- 4H-SiC (space group P6₃mc) in which Pb replaces 6.25% of the Si atoms (3.0×10²¹ cm⁻³), periodic array of neutral dopants, site beside 4 C (hexagonal), at the undoped r2SCAN lattice, site symmetry 3m, no spin-orbit coupling: TASK on r²SCAN geometries (remark: not checked against measurements; another form is close in energy, and other methods may prefer it; the valence band edge is ill-defined) change in energy with doping of the lowest level arising from valence band edge splitting -0.378 eV, VBM spectral weight (lowest split component) 42 %, shift caused by doping in the second lowest of the levels split from the top of the valence band 0.329 eV, spectral weight w of the second-lowest-lying state split from the VB edge 50 %
- In_Zn-doped Zn2SnO4 (P4122) at 12.5% site fraction, 3.1×10²¹ In/cm³, periodic array of neutral dopants, site beside 4 O, at the undoped r2SCAN lattice, site symmetry 2, no spin-orbit coupling: TASK on r²SCAN geometries (remark: not checked against measurements; another form is close in energy, and other methods may prefer it) change in energy with doping of the lowest level arising from valence band edge splitting -0.239 eV, VBM spectral weight (lowest split component) 35 %, shift caused by doping in the second lowest of the levels split from the top of the valence band -0.011 eV, spectral weight w of the second-lowest-lying state split from the VB edge 57 %